crystal & space group & system & functional & remark & result \\
\hline
RbKSn2Bi2 & P3m1, no. 156 & Bi-site Te (site 2 of 2), 1/8 substitution & DFT-PBEsol & doubtful & substitutional energy -0.30 eV \\
UKCsBr$_{6}$ & F$\bar{4}$3m & - & hybrid DFT (HSE06) & doubtful: it includes the strain energy of another functional's geometry & formation enthalpy -1.81 eV atom⁻¹ \\
RhMn2NiSe8 & C2/m & - & hybrid DFT (HSE06) & not the ground state; doubtful: it includes the strain energy of another functional's geometry & alloy formation enthalpy from the P$\bar{3}$m1 parent compounds RhNi$_{3}$Se$_{8}$ and RhMn$_{3}$Se$_{8}$ 14.13 meV atom⁻¹ \\
SnNb$_{2}$Hf & P2$_{1}$/m & - & DFT-PBEsol & - & B$_{0}$ 148 GPa \\
Ni$_{2}$La$_{2}$GeSi & P$\bar{6}$m2 & V$_\text{Ni}^{0}$ (next to 3 Ge), 24-atom cell, from the pure elements & DFT-PBEsol & - & ΔE$_{f}$ 1.04 eV \\
Rh$_{4}$BaO$_{8}$ & R$\bar{3}$m & P$_\text{O}$ (site 1 of 2), 1 in 16 & MS-PBEl & doubtful: it includes the strain energy of another functional's geometry & substitutional energy 1.95 eV \\
VSrBaO$_{4}$ & Cmcm & - & v2-sregTM & - & magnetic moment per atom 0.14 Bohr magnetons per atom \\
PuPt2Si2 & P4/nmm & Ga substituting for Si (4-fold site), 25% Ga & r2SCAN+SOC & not the ground state & DOS within ~0.4 eV of E$_{F}$ 0.911 states/eV per atom; total spin magnetic moment of the cell 10.08 μB; highest spin magnetic moment among all atomic sites 4.848 μB; magnitude of the largest atomic orbital magnetic moment 1.574 μB \\
LaFeAl11 & P-1 & neutral Al vacancy (next to 12 Al, 1 Fe and 1 La), 26-atom cell, from the pure elements & DFT (r2SCAN) & - & ΔE$_{f}$ 1.03 eV \\
FInO3Se & P-1 & - & hybrid DFT (HSE06) & - & theoretical lowest direct band-gap energy E$_{dir}$ 5.303 eV \\
InTi$_{2}$N MAX phase & - & Hf$_\text{Ti}$, 1 in 16 & DFT-PBEsol & - & DOS within ~0.4 eV of E$_{F}$ 0.516 states/eV per atom \\
Sr$_{4}$Sb$_{2}$N & - & (100)-cut slab, about 10 Å thick (on the ordered crystal's own axes) & HSEsol+SOC & - & work function 3.70 eV \\
HfS2Se2Ta & Cm & - & HSE06+D3(BJ) & - & theoretical bandgap energy 0.00 eV \\
LuF$_{3}$ & Pm$\bar{3}$m & H$_\text{i}^{0}$, 32-atom cell & hybrid DFT (HSE06) & - & theoretical maximum gap around the Fermi energy 6.545 eV; theoretical energy gap between occupied and unoccupied states 6.545 eV; total spin magnetic moment of the cell 1 μB; highest spin magnetic moment among all atomic sites 0.913 μB \\
Zn$_{4}$CdMgP$_{4}$ & C2/m & - & SOGGA & - & formation enthalpy -0.21 eV atom⁻¹ \\
ZnTe & F$\bar{4}$3m & Pt$_\text{Zn}$, 1 in 16 & GAM & doubtful & substitutional energy 1.47 eV \\
GdTe3 & - & Se substituting for Te (6-fold site) in a sheet, 1 in 24 & DFT (r2SCAN) & doubtful & work function 4.92 eV \\
Ni$_{7}$Ru & Fm$\bar{3}$m & - & r2SCAN+rVV10 & - & DOS within ~0.4 eV of E$_{F}$ 1.062 states/eV per atom; DOS spin polarization near E$_{F}$ -62.81 %; highest spin magnetic moment among all atomic sites 1.548 μB \\
AuNbS3 & Cmcm & neutral Au vacancy, 30-atom cell, from the pure elements & hybrid DFT (HSE06) & doubtful: it includes the strain energy of another functional's geometry & ΔE$_{f}$ 0.67 eV \\
Rh$_{5}$Ti$_{2}$Si & Pbam & Rh$_\text{Si}^{0}$, 32-atom cell, from the pure elements & optB88-vdW & doubtful: it includes the strain energy of another functional's geometry & ΔE$_{f}$ 2.67 eV \\
YAgZrS4 & Imma & neutral H interstitial, 28-atom cell, from the pure elements & DFT (r2SCAN) & - & ΔE$_{f}$ 1.10 eV \\
YAlSi & P-62m & (10-10) surface, 18.1 Å film & hybrid DFT (HSE06) & - & work function 3.08 eV \\
Ni$_{5}$ZrB$_{2}$ & Immm & (100) face, 8.4 Å film & r2SCAN+rVV10 & doubtful: it includes the strain energy of another functional's geometry & surface energy γ 2.95 J/m^2 \\
Hf2InNi4Zn & P-3m1 & - & optPBE-vdW & - & theoretical bandgap energy 0.00 eV \\